[HISS] Ga₄AlAsSb₄ (space group R3m): density of states N(E) averaged over approximately EF ± 0.4 eV = 0.015 states/eV per atom
[r2SCAN meta-GGA] Ga6NAs4Sb (space group Cm), neutral Ga vacancy (site 3 of 6), 36-atom cell: density of states N(E) averaged over approximately EF ± 0.4 eV = 0.112 states/eV per atom
[DFT-LDA] PtTe₂ (space group P3̄m1), substitutional Ag impurity at the Pt site, sublattice concentration 1/9: density of states N(E) averaged over approximately EF ± 0.4 eV = 0.425 states/eV per atom
[HSE06 hybrid DFT] ScPtAu (space group I4mm), substitutional Ti impurity at the Sc site, 20% Ti-doped: density of states N(E) averaged over approximately EF ± 0.4 eV = 0.374 states/eV per atom
[HSEsol] La5Pb3S (space group P63/mcm), Ga substituting for Pb, 1 in 12: density of states N(E) averaged over approximately EF ± 0.4 eV = 0.490 states/eV per atom
[AM05] Ca₃Zn (space group Cmcm): density of states N(E) averaged over approximately EF ± 0.4 eV = 1.098 states/eV per atom
[GFN1-xTB (tight binding)] TaW₃Se₈ (space group Pmm2): density of states N(E) averaged over approximately EF ± 0.4 eV = 0.347 states/eV per atom
[HSE06 hybrid DFT] TaNbC₂ (space group P31m), neutral native Nb interstitial, supercell of 36 atoms: density of states N(E) averaged over approximately EF ± 0.4 eV = 0.385 states/eV per atom
[LAK] WTi₃O₈ (space group P2/m): density of states N(E) averaged over approximately EF ± 0.4 eV = 0.459 states/eV per atom
[GGA-PBEsol] Sc₅PBiAs₃ (space group Imm2): density of states N(E) averaged over approximately EF ± 0.4 eV = 0.211 states/eV per atom, mixing enthalpy with respect to Immm Sc₅PBi₄ and Immm Sc₅PAs₄ = 24.80 meV atom⁻¹
[r2SCAN+SOC] In4GeS3 (space group Pmmn): density of states N(E) averaged over approximately EF ± 0.4 eV = 0.234 states/eV per atom
[GGA-PBEsol] Au9CuIn2 (space group P4/mmm), Ag substituting for Au (site 4 of 4), 1 in 18: density of states N(E) averaged over approximately EF ± 0.4 eV = 0.320 states/eV per atom
[HSE06 hybrid DFT] HfTa₅C₆ (space group P4/mmm), neutral C monovacancy (site 4 of 4), supercell of 48 atoms: density of states N(E) averaged over approximately EF ± 0.4 eV = 0.249 states/eV per atom
[DFT-LDA] La₂YSb₂ (space group P4/mbm), substitutional Sn impurity at the Sb site, sublattice concentration 1/16: density of states N(E) averaged over approximately EF ± 0.4 eV = 0.947 states/eV per atom
[HSE06 hybrid DFT] Zr4NbCN4 (space group R3m): density of states N(E) averaged over approximately EF ± 0.4 eV = 0.305 states/eV per atom
[HSE06 hybrid DFT] ZrSiP₂ (space group P1), substitutional As impurity at the P site (next to 1 Si), sublattice concentration 1/14: density of states N(E) averaged over approximately EF ± 0.4 eV = 0.051 states/eV per atom
[HSE12] Hf4Ta2Al3C3 (space group C2/c), neutral C vacancy (site 1 of 2), 24-atom cell: density of states N(E) averaged over approximately EF ± 0.4 eV = 0.312 states/eV per atom
[r2SCAN meta-GGA] NbW₂Mo₃ (space group Cmmm): density of states N(E) averaged over approximately EF ± 0.4 eV = 0.446 states/eV per atom
[r2SCAN meta-GGA] TaPd₂ (space group Immm), substitutional Al impurity at the Pd site, sublattice concentration 1/18: density of states N(E) averaged over approximately EF ± 0.4 eV = 0.527 states/eV per atom
[r2SCAN+SOC] AlB2-type ZrB₂ (space group P6/mmm), substitutional Cu impurity at the Zr site, 25% Cu-doped: density of states N(E) averaged over approximately EF ± 0.4 eV = 0.242 states/eV per atom
[MS0] TaWS2Se2 (space group P3m1), In substituting for W, 1 in 4: density of states N(E) averaged over approximately EF ± 0.4 eV = 0.529 states/eV per atom
[r2SCAN meta-GGA] 4Hb-TaSe₂, substitutional Fe impurity at the Ta site (site 2 of 2), sublattice concentration 1/12: density of states N(E) averaged over approximately EF ± 0.4 eV = 0.416 states/eV per atom
[r2SCAN+SOC] MoPd₆Al (space group P4/mmm), substitutional Pb impurity at the Mo site, sublattice concentration 1/4: density of states N(E) averaged over approximately EF ± 0.4 eV = 0.513 states/eV per atom, total spin moment per cell = 2.978 μB, highest spin moment of any atom = 1.138 μB, largest magnitude of the atomic orbital moment μL = 0.022 μB
[HSE06 hybrid DFT] La₄BiAs₂ (space group P2₁/m), substitutional Pb impurity at the As site, sublattice concentration 1/8: density of states N(E) averaged over approximately EF ± 0.4 eV = 0.607 states/eV per atom
[SOGGA] LaPt₂B₂C (space group I4/mmm), substitutional Ge impurity at the C site, sublattice concentration 1/5: density of states N(E) averaged over approximately EF ± 0.4 eV = 0.380 states/eV per atom
[r2SCAN+D3(BJ)] Ti₂Sn₂SSe₇ (space group P1), neutral Sn monovacancy (next to 6 Se), supercell of 36 atoms (remark: doubtful: the average over energy may be far from the value at the Fermi level itself, and can even change the other way): density of states N(E) averaged over approximately EF ± 0.4 eV = 0.206 states/eV per atom
[HSE06 hybrid DFT] Sr₂GaAl₇ (space group P4̄m2), neutral Al monovacancy (site 4 of 5), supercell of 40 atoms: density of states N(E) averaged over approximately EF ± 0.4 eV = 0.248 states/eV per atom
[GGA-PBEsol] Ru2IrCuAl2 (space group P4/mmm), Mo substituting for Ru, 1 in 8: density of states N(E) averaged over approximately EF ± 0.4 eV = 0.787 states/eV per atom
[GGA-PBEsol] Pt₂AgTe₃ (space group P3̄m1): density of states N(E) averaged over approximately EF ± 0.4 eV = 0.370 states/eV per atom, Hill shear modulus = 21.82 GPa, Hill Young's modulus EH = 58.74 GPa, second-order elastic constant C11 = 109.4 GPa, second-order elastic constant C12 = 46.14 GPa, second-order elastic constant C13 = 49.61 GPa
[HSE06 hybrid DFT] Ag₇Al (space group Fm3̄m) (remark: doubtful): density of states N(E) averaged over approximately EF ± 0.4 eV = 0.203 states/eV per atom
[vdW-DF2] AuTlSb (space group Pna2₁), substitutional Ag impurity at the Tl site (site 2 of 2), sublattice concentration 1/8: density of states N(E) averaged over approximately EF ± 0.4 eV = 0.409 states/eV per atom
[r2SCAN meta-GGA] LaYPS (space group R3m), neutral Y monovacancy, supercell of 52 atoms: density of states N(E) averaged over approximately EF ± 0.4 eV = 0.300 states/eV per atom